First-principles data

Compound, Space group, System, Method, Remark, Surface energy [J/m2]
rhombohedral As2 Be1 K2 Rb2(11-20), R-3m, 8.5 Å film, r2SCAN+D4+SOC, doubtful: it includes the strain energy of another functional's geometry, 0.36
tetragonal Cr3 Mn4(101), I4/mmm, 8.2 Å film, r2SCAN meta-GGA, -, 3.60
cubic Rh1 Sb1 Zn1(110), F-43m, 17.1 Å film, DFT-LDA, doubtful: it includes the strain energy of another functional's geometry, 1.18
tetragonal In1 Ti8(100), I4/mmm, 17.7 Å film, r2SCAN meta-GGA, -, 2.27
rhombohedral Co1 Fe3 Mn3(11-20), R3m, 6.1 Å film, DFT (PBEsol), not the ground state; doubtful, 3.23
ScCo6Ge4Si2, P6/mmm, "(10-11) surface, 11.2 Å film", HSE06 hybrid DFT, doubtful: it includes the strain energy of another functional's geometry, 2.06
monoclinic Cu2 O5 Y2(100), C2/m, 11.5 Å film, vdW-DF3-opt2, doubtful: it includes the strain energy of another functional's geometry, 0.86
Rb2TcCl2Br4, I4/mmm, "(101) surface, 5.8 Å film", SevenNet-l3i5 (machine-learned potential), -, 0.04
Mg2ZrTi, P4mm, "(110) surface, 10.5 Å film", SCAN+rVV10, doubtful: it includes the strain energy of another functional's geometry, 1.50
trigonal Al1 Ga1 N1 P1(11-20), P3m1, 7.0 Å film, WC, doubtful: it includes the strain energy of another functional's geometry, 0.54
tetragonal Na4 Se4 Sn1(001), P-421c, 7.3 Å film, WC, doubtful: it includes the strain energy of another functional's geometry, 0.36
monoclinic ordered Sc0.5Ga0.5N(010), Cm, 6.7 Å film, CHGNet 0.3.0 (machine-learned potential), -, 0.85
orthorhombic Al1 Fe2 Pt3(010), Cmmm, 17.5 Å film, vdW-DF-C09, doubtful: it includes the strain energy of another functional's geometry, 2.46
tetragonal B2 Ta2 W1(100), P4/mbm, 18.2 Å film, AM05, doubtful: it includes the strain energy of another functional's geometry, 4.21
monoclinic C2 Hf8 N3(100), C2/m, 10.5 Å film, HSE06 hybrid DFT, doubtful: it includes the strain energy of another functional's geometry, 3.06
hexagonal B6 Hf1 Sc2(10-10), P6/mmm, 18.8 Å film, MACE-MPA-0 (machine-learned potential), -, 2.69